| compound | symmetry | functional | remark | magnetic moment [μB per atom] |
|---|---|---|---|---|
| LaNi3Mn4O12 | P1, triclinic | r2SCAN meta-GGA | the magnetic order is undecided | 0.0 |